Relaxed structures from a DFT study of Sn on Al's site in Al8SbAs7 (F-43m)

They can include metastable forms and reference structures, such as a clean host or a free molecule. Learned potentials proposed many of the starting structures, and made any amorphous part.

A periodic cell (Al31As28Sb4Sn, charge +1), relaxed in r2SCAN:
64
Lattice="0 11.485 0 -11.485 0 0 0 0 11.485" pbc="T T T"
As -2.876 2.872 0.007
As -8.613 8.609 0.007
Al -4.313 1.43 1.429
Sn -10.004 1.481 1.442
Al -1.462 4.339 1.412
Al -10.057 7.174 1.428
Al -7.146 10.023 1.413
Al -7.201 4.287 1.525
Al -4.251 7.235 1.494
Al -1.541 9.946 1.55
As -2.891 0.004 2.88
As -5.729 2.87 2.871
As -0.08 2.931 2.943
As -2.882 5.74 2.874
As -8.618 5.759 2.871
As -11.482 8.596 2.88
As -5.745 8.603 2.874
As -8.554 11.405 2.944
Al -1.468 1.4 4.344
Al -7.215 1.516 4.271
Al -9.97 4.27 4.27
Al -4.314 4.313 4.315
Al -7.174 7.173 4.316
Al -1.508 7.23 4.256
Al -10.087 10.019 4.344
Al -4.256 9.977 4.256
As -2.877 2.878 5.742
As -5.741 5.746 5.74
Sb -0.011 5.739 5.745
As -8.609 8.61 5.742
Sb -5.747 11.474 5.746
As -8.614 2.872 5.753
As -2.874 8.611 5.752
As -0.006 11.48 5.753
Al -10.056 1.431 7.171
Al -4.249 1.489 7.229
Al -1.502 4.247 7.244
Al -7.17 4.316 7.167
Al -9.996 7.236 7.229
Al -4.314 7.173 7.176
Al -7.24 9.985 7.245
Al -1.44 10.046 7.178
As -8.616 0.012 8.609
As -11.475 2.87 8.609
As -5.735 2.882 8.596
As -8.605 5.75 8.596
As -2.871 5.753 8.612
As -5.734 8.616 8.612
As -0.009 8.606 8.607
As -2.88 11.476 8.607
Al -7.135 1.413 10.014
Al -1.527 1.523 9.958
Al -4.241 4.248 9.982
Al -10.074 4.35 10.014
Al -7.238 7.244 9.981
Al -9.962 9.958 9.958
Al -1.435 7.173 10.051
Al -4.314 10.051 10.051
As -8.514 2.973 11.391
Sb -0.117 11.368 11.401
As -5.739 0.001 11.484
As -0.001 5.747 11.483
Sb -5.735 5.751 11.464
As -2.878 8.609 11.474

A periodic cell (Al31As28Sb4Sn, charge -1), relaxed in r2SCAN:
64
Lattice="0 11.485 0 -11.485 0 0 0 0 11.485" pbc="T T T"
Sb -5.727 5.759 0.009
Sb -11.314 0.173 0.172
Al -4.336 1.402 1.409
Al -1.572 4.344 1.389
Al -10.084 7.149 1.409
Al -7.142 9.914 1.389
Al -7.266 4.22 1.456
Al -4.222 7.264 1.491
Al -1.438 10.049 1.459
Sn -9.583 1.903 1.932
As -5.765 2.832 2.835
As -8.654 5.721 2.835
As -0.03 8.579 2.848
As -2.907 11.457 2.848
As -0.318 3.007 2.949
As -2.922 5.752 2.875
As -5.735 8.563 2.875
As -8.479 11.167 2.95
Al -7.288 1.447 4.195
Al -10.04 4.199 4.195
Al -1.514 7.213 4.25
Al -4.272 9.972 4.249
Al -1.536 1.409 4.322
Al -4.346 4.273 4.283
Al -7.213 7.14 4.284
Al -10.078 9.95 4.322
Sb -5.737 0.014 5.746
As -8.652 2.835 5.71
Sb -11.473 5.749 5.748
As -5.774 5.711 5.717
As -2.884 8.602 5.746
As -0.02 11.467 5.698
As -2.918 2.865 5.755
As -8.621 8.569 5.755
Al -7.215 4.271 7.141
Al -10.075 1.412 7.153
Al -1.515 4.25 7.21
Al -4.335 7.151 7.15
Al -7.235 9.972 7.209
Al -1.439 10.047 7.169
Al -4.229 1.473 7.265
Al -10.013 7.257 7.264
As -5.746 2.864 8.571
As -0.027 2.855 8.577
As -8.622 5.739 8.571
As -2.888 5.747 8.597
As -5.739 8.598 8.597
As -0.01 8.656 8.645
As -8.632 11.459 8.577
As -2.83 11.476 8.645
Al -7.158 1.39 9.963
Al -4.282 4.248 9.965
Al -10.096 4.328 9.964
Al -7.239 7.203 9.965
Al -1.45 7.182 10.036
Al -4.304 10.036 10.036
Al -1.435 1.472 10.053
Al -10.015 10.051 10.053
As -8.513 2.972 11.222
As -2.923 2.85 11.445
As -8.636 8.563 11.445
As -0.044 5.715 11.457
As -2.842 8.645 11.471
As -5.77 11.443 11.457

A periodic cell (Al31As28Sb4Sn, atomic moments summing to 0.3 μB), relaxed in r2SCAN with forces of up to 0.13 eV/Å left:
64
Lattice="0 11.485 0 -11.485 0 0 0 0 11.485" pbc="T T T"
As -2.885 2.866 0
As -0.01 5.736 0
Sb -5.731 5.751 0.004
As -8.615 8.595 0
Al -4.314 1.425 1.434
Al -1.498 4.334 1.417
Al -10.056 7.168 1.434
Al -7.146 9.982 1.416
Sn -9.946 1.532 1.522
Al -7.217 4.264 1.515
Al -4.236 7.247 1.508
Al -1.528 9.953 1.539
As -2.889 0 2.876
As -5.735 2.861 2.869
As -0.131 2.952 2.938
As -8.621 5.744 2.867
As -2.886 5.745 2.878
As -11.483 8.592 2.877
As -5.736 8.597 2.88
As -8.526 11.348 2.94
Al -1.484 1.408 4.339
Al -7.23 1.499 4.258
Al -9.984 4.251 4.257
Al -4.311 4.299 4.309
Al -7.183 7.169 4.307
Al -1.511 7.23 4.255
Al -10.074 9.997 4.34
Al -4.249 9.971 4.255
As -8.619 2.864 5.742
As -2.881 2.873 5.749
Sb -11.483 5.742 5.747
As -5.746 5.736 5.738
As -8.607 8.601 5.748
Sb -5.743 11.479 5.743
As -0.006 11.475 5.741
As -2.874 8.607 5.755
Al -10.054 1.427 7.172
Al -4.244 1.486 7.239
Al -1.5 4.244 7.241
Al -7.182 4.298 7.171
Al -9.991 7.239 7.241
Al -4.313 7.167 7.179
Al -7.238 9.982 7.242
Al -1.443 10.038 7.183
As -8.617 0.005 8.608
As -11.476 2.865 8.607
As -5.733 2.876 8.595
As -8.605 5.746 8.595
As -2.87 5.747 8.614
As -5.734 8.61 8.613
As -0.007 8.611 8.612
As -2.869 11.474 8.613
Al -7.139 1.409 10.006
Al -1.517 1.516 9.972
Al -4.249 4.246 9.985
Al -10.073 4.342 10.005
Al -7.235 7.232 9.984
Al -1.439 7.175 10.049
Al -9.965 9.963 9.972
Al -4.307 10.041 10.049
As -8.516 2.965 11.357
Sb -0.059 11.42 11.446
As -2.87 8.61 11.471
As -5.745 11.471 11.484

A periodic cell (Al31As28Sb4Sn, charge +1), relaxed in r2SCAN:
64
Lattice="0 11.485 0 -11.485 0 0 0 0 11.485" pbc="T T T"
As -5.745 0.007 0.004
As -2.861 2.866 0.006
As -11.479 5.739 0.002
Sb -5.742 5.741 0.011
As -8.617 8.622 0.006
Al -4.311 1.437 1.426
Al -1.426 4.307 1.428
Al -10.048 7.171 1.425
Al -7.177 10.058 1.427
Al -9.986 1.499 1.495
Al -7.244 4.239 1.494
Al -4.242 7.244 1.488
Al -1.485 9.997 1.485
As -2.855 0.023 2.85
As -5.74 2.865 2.862
As -0.001 2.875 2.865
As -8.618 5.745 2.862
As -2.872 5.737 2.855
As -11.46 8.627 2.851
As -5.748 8.615 2.856
As -8.61 11.482 2.864
Al -7.239 1.492 4.241
Al -9.992 4.247 4.241
Al -1.454 7.213 4.196
Al -4.27 10.032 4.197
Al -1.423 1.438 4.3
Al -4.288 4.281 4.275
Al -7.202 7.195 4.275
Al -10.047 10.061 4.301
As -2.767 8.717 5.643
As -11.469 0.016 5.727
Sb -5.737 0.008 5.741
As -8.617 2.868 5.737
As -2.868 2.866 5.727
Sb -11.477 5.749 5.741
As -5.819 5.664 5.673
As -8.617 8.615 5.727
Al -10.048 1.435 7.173
Al -4.242 1.499 7.233
Al -1.463 4.214 7.21
Al -7.208 4.276 7.205
Al -9.985 7.243 7.234
Sn -4.289 7.195 7.158
Al -7.269 10.019 7.211
Al -1.387 10.097 7.197
As -8.619 0.013 8.615
As -2.869 0.001 8.609
As -11.471 2.863 8.615
As -5.753 2.855 8.611
As -8.63 5.73 8.612
As -11.481 8.617 8.609
As -2.8 5.667 8.693
As -5.816 8.683 8.693
Al -1.489 1.493 9.989
Al -4.282 4.21 10.019
Al -7.275 7.2 10.019
Al -9.988 9.995 9.989
Al -7.182 1.427 10.059
Al -10.058 4.301 10.059
Al -1.398 7.199 10.08
Al -4.285 10.086 10.082
Sb -11.475 0.007 11.481
As -8.613 2.87 11.476
As -2.865 8.618 11.478

A periodic cell (Al31As28Sb4Sn, charge -1), relaxed in r2SCAN with forces of up to 0.13 eV/Å left:
64
Lattice="0 11.485 0 -11.485 0 0 0 0 11.485" pbc="T T T"
Sb -11.479 0.006 0.004
As -5.744 0.05 0.018
As -11.435 5.74 0.019
As -2.855 2.829 0.052
As -8.654 8.629 0.051
Al -7.198 4.287 1.438
Al -1.407 4.309 1.422
Al -7.174 10.078 1.423
Al -4.307 1.392 1.471
Al -9.97 1.514 1.463
Al -10.091 7.177 1.47
Al -4.228 7.257 1.459
Al -1.489 9.995 1.497
As -5.74 2.859 2.811
As -8.626 5.744 2.812
As -2.853 5.751 2.836
As -5.733 8.63 2.836
As -8.622 0.008 2.86
As -11.476 2.862 2.86
As -0.04 8.61 2.906
As -2.872 11.445 2.907
Al -7.238 1.513 4.221
Al -9.971 4.246 4.221
Al -4.302 4.277 4.203
Al -7.208 7.182 4.204
Al -1.425 1.413 4.299
Al -1.558 7.241 4.309
Al -4.242 9.926 4.308
Al -10.072 10.059 4.297
As -5.889 5.595 5.443
Sb -5.723 0.039 5.709
As -8.646 2.837 5.737
As -2.843 2.901 5.701
Sb -11.444 5.76 5.708
As -8.584 8.641 5.701
As -0.035 11.448 5.742
As -2.988 8.497 5.87
Al -7.174 4.309 7.107
Al -10.088 1.397 7.165
Al -4.226 1.523 7.208
Al -1.379 4.205 7.201
Al -9.961 7.258 7.208
Al -1.485 9.999 7.171
Al -7.279 10.104 7.201
Sn -4.693 6.79 7.572
As -2.853 0.033 8.6
As -8.635 0.054 8.61
As -11.429 2.85 8.611
As -5.705 2.919 8.58
As -8.565 5.778 8.58
As -11.45 8.632 8.6
As -2.556 5.588 8.759
As -5.895 8.928 8.759
Al -7.14 1.462 10.015
Al -1.471 1.509 9.993
Al -4.164 4.233 10.004
Al -10.022 4.345 10.016
Al -7.251 7.319 10.003
Al -9.975 10.014 9.993
Al -1.325 7.185 10.085
Al -4.298 10.159 10.086
As -8.587 2.897 11.444
Sb -5.701 5.783 11.414
As -2.845 8.638 11.437

A periodic cell (Al31As28Sb4Sn, atomic moments summing to 0.5 μB), relaxed in r2SCAN:
64
Lattice="0 11.485 0 -11.485 0 0 0 0 11.485" pbc="T T T"
As -5.75 0.021 0.003
As -2.867 2.846 0.018
As -11.461 5.734 0.004
As -8.636 8.616 0.017
Al -4.318 1.417 1.433
Al -1.426 4.305 1.416
Al -10.065 7.165 1.433
Al -7.177 10.057 1.417
Al -9.984 1.499 1.475
Al -7.228 4.255 1.47
Al -4.24 7.241 1.466
Al -1.486 9.996 1.484
As -5.744 2.853 2.835
As -8.629 5.738 2.836
As -2.866 5.74 2.844
As -5.742 8.616 2.844
As -2.864 0.007 2.857
As 0 2.87 2.857
As -11.476 8.618 2.857
As -8.614 11.483 2.856
Al -7.237 1.492 4.234
Al -9.991 4.246 4.234
Al -4.306 4.272 4.238
Al -7.211 7.178 4.238
Al -1.477 7.223 4.22
Al -4.26 10.007 4.22
Al -1.427 1.429 4.295
Al -10.054 10.055 4.295
As -5.866 5.617 5.553
As -11.481 0.001 5.723
Sb -5.737 0.008 5.729
As -8.635 2.848 5.73
As -2.86 2.883 5.715
Sb -11.475 5.746 5.729
As -8.601 8.622 5.715
As -2.812 8.671 5.678
Al -7.202 4.281 7.147
Al -10.065 1.418 7.167
Al -4.239 1.503 7.214
Al -1.43 4.206 7.216
Sn -4.376 7.107 7.23
Al -9.979 7.244 7.215
Al -7.276 10.052 7.216
Al -1.414 10.069 7.173
As -8.631 0.029 8.611
As -2.863 0.009 8.6
As -11.453 2.851 8.611
As -5.734 2.884 8.591
As -8.599 5.747 8.592
As -11.474 8.62 8.599
As -2.693 5.625 8.726
As -5.857 8.79 8.726
Al -7.165 1.44 10.034
Al -1.487 1.497 9.987
Al -4.234 4.218 10.01
Al -10.044 4.317 10.034
Al -7.265 7.249 10.009
Al -9.986 9.997 9.987
Al -1.371 7.182 10.079
Al -4.301 10.112 10.08
Sb -11.48 0.003 11.477
As -8.605 2.878 11.459
Sb -5.734 5.749 11.458
As -2.858 8.625 11.457

A periodic cell (Al31As28Sb4Sn, charge -1), relaxed in r2SCAN with forces of up to 0.15 eV/Å left:
64
Lattice="0 11.485 0 -11.485 0 0 0 0 11.485" pbc="T T T"
As -2.838 2.82 0.036
As -8.643 8.626 0.035
Al -7.189 4.276 1.429
Al -1.392 4.303 1.408
Al -7.159 10.071 1.406
Al -4.291 1.386 1.45
Al -9.958 1.506 1.452
Al -10.079 7.173 1.45
Al -4.218 7.245 1.456
Al -1.475 9.991 1.485
As -8.606 0 2.844
As -11.462 2.858 2.846
As -5.725 2.851 2.797
As -8.613 5.74 2.798
As -2.833 5.744 2.823
As -5.719 8.631 2.824
As -0.023 8.604 2.889
As -2.861 11.442 2.89
Al -7.225 1.504 4.207
Al -9.957 4.24 4.208
Al -4.282 4.271 4.19
Al -7.193 7.183 4.191
Al -1.41 1.406 4.283
Al -1.55 7.253 4.3
Al -4.21 9.912 4.301
Al -10.058 10.053 4.282
As -5.873 5.592 5.437
Sb -5.709 0.028 5.687
As -8.63 2.832 5.723
As -2.835 2.889 5.686
Sb -11.436 5.754 5.688
As -8.576 8.63 5.687
As -0.023 11.441 5.728
As -2.991 8.47 5.866
Al -10.072 1.392 7.143
Al -7.16 4.304 7.104
Al -1.484 9.98 7.137
Al -4.216 1.506 7.194
Al -1.379 4.204 7.179
Al -9.957 7.246 7.195
Al -7.26 10.087 7.178
Sn -4.829 6.633 7.694
As -8.617 0.043 8.59
As -2.835 0.023 8.584
As -11.42 2.848 8.59
As -5.697 2.896 8.568
As -8.567 5.767 8.57
As -11.44 8.628 8.582
As -2.573 5.591 8.738
As -5.875 8.891 8.738
Al -7.131 1.45 10.005
Al -1.455 1.501 9.974
Al -4.16 4.216 9.996
Al -10.014 4.332 10.006
Al -7.246 7.3 9.999
Al -9.965 10.009 9.975
Al -1.322 7.189 10.066
Al -4.276 10.141 10.066
As -8.575 2.887 11.433
Sb -5.69 5.77 11.414
As -2.835 8.628 11.434
Sb -11.466 0.002 11.474
As -5.727 0.035 11.481
As -11.429 5.737 11.482

A periodic cell (Al63As56Sb8Sn, atomic moments summing to 0.5 μB), relaxed in r2SCAN:
128
Lattice="-11.485 0 11.485 0 11.485 11.485 -11.485 11.485 0" pbc="T T T"
As -2.869 2.858 0.021
As -8.639 8.622 0.033
As -11.453 8.62 2.847
As -2.868 0.033 2.85
As -5.739 2.869 2.878
As -0.003 2.87 2.872
As -8.613 5.745 2.873
As -2.872 5.737 2.871
As -5.749 8.612 2.871
As -8.617 11.483 2.874
Al -4.313 4.313 4.311
Al -7.174 7.173 4.31
Al -10.05 10.054 4.312
Al -12.917 12.925 4.312
As -14.205 8.731 5.587
As -8.606 2.871 5.745
As -2.875 2.871 5.738
As -5.742 5.744 5.743
Sb -0.008 5.744 5.74
As -8.614 8.61 5.736
As -2.871 8.614 5.748
As -11.465 11.508 5.738
Sb -5.743 11.475 5.738
As -8.622 14.349 5.748
Al -7.173 4.313 7.173
Al -9.991 7.231 7.231
Al -4.311 7.176 7.173
Al -7.239 9.988 7.237
Al -12.878 10.085 7.165
Al -10.051 12.924 7.177
Al -15.737 12.977 7.234
Al -12.984 15.733 7.238
As -8.637 0.034 8.62
As -11.463 2.856 8.619
As -5.747 2.871 8.612
As -8.614 5.736 8.612
As -2.871 5.75 8.614
As -11.492 8.608 8.608
As -5.736 8.614 8.614
As -0.005 8.615 8.615
As -14.364 11.466 8.607
As -8.617 11.484 8.613
As -2.869 11.476 8.616
As -5.752 14.339 8.614
As -11.488 14.352 8.614
As -8.624 17.216 8.618
As -14.249 5.615 8.718
As -17.389 8.736 8.767
Al -7.237 7.238 9.987
Al -9.993 9.988 9.989
Al -12.984 12.971 9.986
Al -15.731 15.733 9.986
Al -10.048 4.312 10.054
Al -12.89 7.176 10.08
Al -15.806 10.086 10.093
Al -4.311 10.054 10.055
Al -18.661 12.928 10.055
Al -7.18 12.909 10.056
Al -10.062 15.79 10.055
Al -12.914 18.659 10.055
As -8.616 2.872 11.484
As -11.471 5.737 11.5
Sb -5.744 5.74 11.479
As -14.36 8.611 11.48
As -8.614 8.612 11.487
As -2.871 8.612 11.479
As -17.235 11.508 11.506
Sb -11.481 11.487 11.484
As -5.744 11.482 11.487
Sb -0.007 11.482 11.487
As -14.356 14.352 11.482
As -8.612 14.356 11.479
As -11.485 17.225 11.486
Sb -5.748 17.223 11.485
Al -12.916 4.31 12.923
Al -10.051 7.177 12.918
Al -18.663 10.057 12.924
Al -7.176 10.053 12.914
Al -15.796 12.925 12.918
Al -4.316 12.924 12.916
Al -12.914 15.79 12.908
Al -10.052 18.66 12.918
Al -15.737 7.234 12.981
Al -12.977 9.992 12.975
Al -21.48 12.977 12.977
Al -9.986 12.982 12.979
Al -18.722 15.735 12.977
Al -7.238 15.731 12.985
Al -15.732 18.718 12.974
Al -12.983 21.475 12.983
As -8.624 5.745 14.349
As -17.226 14.348 14.349
As -14.355 17.214 14.347
As -11.48 8.615 14.354
As -5.747 8.609 14.352
As -14.354 11.488 14.351
As -8.61 11.478 14.355
As -11.487 14.356 14.353
Al -12.981 7.242 15.729
Al -15.729 9.989 15.727
Al -18.722 12.977 15.735
Al -7.232 12.973 15.737
Al -21.48 15.734 15.735
Al -9.985 15.731 15.731
Al -12.93 18.714 15.67
Al -15.729 21.508 15.684
Al -10.054 10.057 15.792
Al -12.909 12.91 15.787
Al -15.785 15.768 15.773
Al -18.681 18.665 15.776
As -17.311 17.129 17.147
As -8.62 8.612 17.223
As -11.482 11.484 17.227
As -14.354 14.339 17.216
Sb -11.488 17.222 17.22
Sb -17.223 22.952 17.23
Al -12.914 10.055 18.657
Al -10.052 12.926 18.655
Al -15.732 12.968 18.72
Al -12.948 15.688 18.709
Al -18.682 15.77 18.672
Al -21.481 18.72 18.723
Sn -15.781 18.712 18.685
Al -18.773 21.513 18.726
Al -12.981 12.979 21.477
Al -15.746 15.691 21.504
Al -18.785 18.716 21.527
Al -21.478 21.48 21.477

A periodic cell (Al63As56Sb8Sn, charge +1), relaxed in r2SCAN:
128
Lattice="-11.485 0 11.485 0 11.485 11.485 -11.485 11.485 0" pbc="T T T"
As -2.863 2.856 0.016
Sb -5.742 5.742 0.008
As -8.624 8.618 0.013
As -2.865 0.009 2.863
As -5.737 2.871 2.872
As -0.006 2.867 2.87
As -8.614 5.747 2.872
As -2.873 5.734 2.873
As -11.474 8.618 2.862
As -5.75 8.61 2.872
As -8.615 11.476 2.868
Al -4.315 4.312 4.313
Al -7.174 7.171 4.313
Al -10.048 10.052 4.31
Al -12.919 12.922 4.312
Sb -5.745 0.008 5.741
As -8.615 2.871 5.749
As -2.873 2.869 5.736
Sb -11.481 5.742 5.742
As -5.743 5.741 5.743
Sb -0.006 5.738 5.741
As -8.615 8.61 5.736
As -2.874 8.61 5.748
As -14.281 8.695 5.669
As -11.481 11.488 5.737
Sb -5.746 11.478 5.741
As -8.625 14.343 5.739
Al -7.173 4.312 7.172
Al -9.982 7.235 7.237
Al -4.313 7.172 7.173
Al -7.238 9.985 7.237
Al -12.882 10.089 7.205
Al -10.057 12.914 7.179
Al -15.734 12.988 7.237
Al -12.984 15.732 7.238
As -8.621 0.008 8.618
As -11.471 2.858 8.621
As -5.749 2.87 8.612
As -8.614 5.734 8.612
As -2.873 5.746 8.612
As -11.48 8.615 8.616
As -5.739 8.61 8.612
As -0.009 8.61 8.613
As -14.354 11.489 8.617
As -8.613 11.488 8.611
As -2.873 11.474 8.614
As -5.75 14.345 8.61
As -11.481 14.356 8.611
As -8.624 17.218 8.611
As -14.267 5.661 8.705
As -17.299 8.693 8.69
Al -7.237 7.237 9.986
Al -9.984 9.999 9.997
Al -12.972 12.987 9.998
Al -15.733 15.733 9.986
Al -10.046 4.311 10.051
Al -12.877 7.206 10.093
Al -4.314 10.049 10.05
Al -15.765 10.088 10.088
Al -18.657 12.921 10.051
Al -7.182 12.91 10.059
Al -10.061 15.789 10.059
Al -12.921 18.656 10.051
As -8.614 2.868 11.478
As -11.477 5.733 11.493
Sb -5.745 5.739 11.48
As -14.356 8.613 11.49
As -8.614 8.61 11.488
As -2.873 8.611 11.477
As -17.232 11.487 11.489
Sb -11.486 11.483 11.489
As -5.742 11.483 11.481
As -14.36 14.356 11.489
As -8.616 14.354 11.481
As -11.487 17.228 11.482
Sb -11.483 22.967 11.483
Al -12.919 4.311 12.924
Al -10.054 7.18 12.916
Al -18.658 10.051 12.921
Al -7.183 10.062 12.906
Al -15.792 12.915 12.914
Al -4.319 12.914 12.918
Al -12.911 15.789 12.908
Al -10.055 18.653 12.916
Al -15.734 7.236 12.991
Al -12.975 9.997 12.989
Al -21.476 12.978 12.978
Al -9.992 12.979 12.982
Al -18.721 15.732 12.97
Al -7.244 15.728 12.985
Al -15.735 18.72 12.966
Al -12.981 21.473 12.97
As -8.623 5.738 14.347
As -5.754 8.612 14.34
As -17.23 14.344 14.346
As -14.359 17.218 14.344
As -11.483 8.608 14.358
As -14.362 11.487 14.359
As -8.616 11.476 14.357
As -11.494 14.354 14.358
Al -12.985 7.236 15.735
Al -15.734 9.985 15.735
Al -18.723 12.97 15.732
Al -7.245 12.985 15.726
Al -21.485 15.732 15.733
Al -9.988 15.728 15.728
Al -12.949 18.696 15.693
Al -15.766 21.508 15.692
Al -10.065 10.059 15.79
Al -12.914 12.908 15.791
Al -15.773 15.759 15.757
Al -18.698 18.688 15.757
As -17.314 17.147 17.142
As -8.628 8.61 17.218
As -11.489 11.481 17.23
As -14.362 14.344 17.221
Al -12.921 10.049 18.657
Al -10.053 12.914 18.652
Al -15.736 12.964 18.721
Al -12.945 15.691 18.695
Al -18.699 15.757 18.681
Sn -15.792 18.65 18.662
Al -21.49 18.719 18.721
Al -18.76 21.507 18.69
Al -12.982 12.969 21.473
Al -15.761 15.69 21.514
Al -18.761 18.696 21.509
Al -21.482 21.47 21.472

A periodic cell (Al63As56Sb8Sn, atomic moments summing to 0.4 μB), relaxed in r2SCAN:
128
Lattice="-11.485 0 11.485 0 11.485 11.485 -11.485 11.485 0" pbc="T T T"
Sb -0.001 0.003 -0.001
As -2.865 2.855 0.024
As -8.629 8.621 0.023
As -2.863 0.025 2.853
As -5.739 2.87 2.87
As -0.003 2.875 2.872
As -8.615 5.745 2.872
As -2.873 5.736 2.871
As -11.461 8.622 2.854
As -5.751 8.615 2.872
As -8.613 11.484 2.873
Al -4.312 4.308 4.308
Al -7.175 7.171 4.309
Al -10.045 10.054 4.309
Al -12.916 12.924 4.308
As -14.25 8.741 5.631
As -8.615 2.872 5.746
As -2.873 2.871 5.736
As -5.743 5.741 5.742
Sb -0.005 5.74 5.743
As -8.613 8.614 5.734
As -2.873 8.613 5.75
As -11.467 11.503 5.737
Sb -5.746 11.481 5.74
As -8.624 14.348 5.744
Al -7.175 4.308 7.174
Al -9.985 7.236 7.234
Al -4.311 7.173 7.176
Al -7.239 9.986 7.239
Al -12.881 10.091 7.183
Al -10.047 12.92 7.178
Al -15.733 12.983 7.237
Al -12.984 15.728 7.24
As -8.63 0.023 8.621
As -11.463 2.856 8.62
As -5.749 2.87 8.613
As -8.614 5.737 8.613
As -2.872 5.747 8.614
As -11.489 8.612 8.61
As -5.737 8.614 8.613
As -0.008 8.616 8.616
As -14.356 11.485 8.614
As -8.614 11.489 8.613
As -2.872 11.48 8.614
As -5.75 14.349 8.613
As -11.48 14.355 8.613
As -8.622 17.22 8.614
As -14.241 5.626 8.74
As -17.331 8.726 8.716
Al -7.237 7.237 9.987
Al -9.987 9.987 9.987
Al -12.978 12.982 9.991
Al -15.73 15.729 9.987
Al -10.048 4.31 10.053
Al -12.881 7.184 10.09
Al -15.785 10.088 10.086
Al -4.311 10.052 10.051
Al -18.662 12.924 10.055
Al -7.18 12.911 10.055
Al -10.057 15.787 10.055
Al -12.918 18.657 10.051
As -8.614 2.875 11.483
As -11.469 5.74 11.5
Sb -5.741 5.742 11.482
As -14.36 8.612 11.483
As -8.614 8.612 11.487
As -2.871 8.615 11.476
As -17.232 11.501 11.5
Sb -11.487 11.478 11.483
As -5.743 11.485 11.484
As -14.356 14.356 11.49
As -8.617 14.352 11.481
As -11.486 17.225 11.484
Sb -5.744 17.226 11.484
Al -12.916 4.31 12.921
Al -10.049 7.178 12.919
Al -18.661 10.056 12.924
Al -7.178 10.051 12.911
Al -15.791 12.92 12.921
Al -4.313 12.918 12.917
Al -12.916 15.789 12.914
Al -10.051 18.652 12.918
Al -15.735 7.236 12.985
Al -12.982 9.987 12.984
Al -21.475 12.982 12.981
Al -9.991 12.973 12.98
Al -18.722 15.735 12.98
Al -7.242 15.726 12.982
Al -15.73 18.722 12.973
Al -12.982 21.474 12.975
As -8.623 5.748 14.347
As -5.749 8.612 14.348
As -17.226 14.348 14.346
As -11.481 8.611 14.356
As -14.357 11.49 14.356
As -8.615 11.473 14.354
As -11.492 14.352 14.354
As -14.357 17.221 14.352
Al -12.984 7.238 15.732
Al -15.731 9.987 15.731
Al -18.722 12.98 15.733
Al -7.244 12.981 15.726
Al -21.475 15.735 15.733
Al -9.991 15.727 15.729
Al -12.947 18.716 15.693
Al -15.744 21.516 15.684
Al -10.059 10.052 15.791
Al -12.916 12.912 15.791
Al -15.784 15.765 15.766
Al -18.693 18.674 15.765
As -17.332 17.132 17.128
As -8.624 8.614 17.223
As -11.486 11.485 17.228
Sb -5.745 11.487 17.224
As -14.358 14.351 17.222
Sb -11.49 17.227 17.228
Al -12.919 10.051 18.66
Al -10.052 12.919 18.656
Al -15.734 12.972 18.722
Al -12.947 15.69 18.716
Al -18.692 15.763 18.673
Al -21.484 18.721 18.724
Sn -15.771 18.666 18.669
Al -18.766 21.511 18.711
Al -12.982 12.979 21.473
Al -15.744 15.686 21.514
Al -18.762 18.711 21.507
Al -21.479 21.475 21.475

A periodic cell (Al31As28Sb4Sn, charge +1), relaxed in HSE06:
64
Lattice="0 11.485 0 -11.485 0 0 0 0 11.485" pbc="T T T"
As -5.745 0.008 0.003
As -2.864 2.868 0.006
As -11.474 5.739 0.004
Sb -5.741 5.742 0.004
As -8.615 8.62 0.006
Al -4.311 1.435 1.426
Al -1.427 4.309 1.427
Al -10.048 7.174 1.426
Al -7.175 10.057 1.428
Al -9.987 1.498 1.494
Al -7.241 4.242 1.494
Al -4.243 7.24 1.489
Al -1.488 9.995 1.487
As -2.858 0.022 2.853
As -5.736 2.865 2.861
As -0.004 2.877 2.865
As -8.619 5.746 2.861
As -2.87 5.736 2.86
As -11.463 8.625 2.853
As -5.747 8.614 2.859
As -8.608 11.481 2.866
Al -7.237 1.493 4.242
Al -9.991 4.247 4.242
Al -1.457 7.216 4.201
Al -4.267 10.028 4.201
Al -1.425 1.436 4.302
Al -4.29 4.281 4.277
Al -7.204 7.195 4.276
Al -10.047 10.058 4.301
As -11.468 0.015 5.728
Sb -5.737 0.004 5.74
As -8.615 2.869 5.739
As -2.869 2.866 5.729
Sb -11.481 5.746 5.74
As -5.812 5.674 5.673
As -8.617 8.614 5.73
As -2.781 8.703 5.659
Al -10.048 1.435 7.172
Al -4.244 1.496 7.234
Al -1.466 4.216 7.213
Al -7.204 4.28 7.199
Al -9.988 7.24 7.234
Sn -4.297 7.187 7.16
Al -7.267 10.018 7.213
Al -1.389 10.095 7.192
As -8.619 0.013 8.613
As -2.867 -0.001 8.608
As -11.471 2.864 8.613
As -5.752 2.861 8.611
As -8.623 5.732 8.61
As 0 8.617 8.609
As -2.803 5.681 8.683
As -5.803 8.68 8.684
Al -1.492 1.496 9.988
Al -4.277 4.214 10.015
Al -7.27 7.206 10.015
Al -9.987 9.993 9.988
Al -7.181 1.428 10.056
Al -10.056 4.303 10.055
Al -1.396 7.197 10.083
Al -4.287 10.087 10.082
Sb -11.48 0.005 11.479
As -8.612 2.872 11.475
As -2.867 8.617 11.476
